crystal  space group  system  functional  result
NbW2MoS8  P1  Ta substituting for W (site 1 of 2), 1 in 6  rVV10  density of states within about 0.4 eV of the Fermi level 0.350 states/eV per atom
MgZnGa4O8  R3m  neutral Ga antisite on the Mg site (GaMg), 56-atom simulation cell, with respect to the elemental phases  PET-OMat-S (machine-learned potential)  formation energy 2.2 eV